Calculated properties

crystal & symmetry & functional & result \\
\hline
rhombohedral Ca₃ZnMnO₆ & R3̄c & r2SCAN+U & calculated band-gap energy 3.02 eV \\
RbLuHfO4 & Pnma & HSEsol & atomic volume 14.1 A^3/atom \\
LiBaI3 & Imma & r2SCAN+rVV10 & atomic volume 36.8 A^3/atom \\
hexagonal U₈O₁₉ & P6₃/mcm & r2SCAN+U & bulk modulus B 141 GPa \\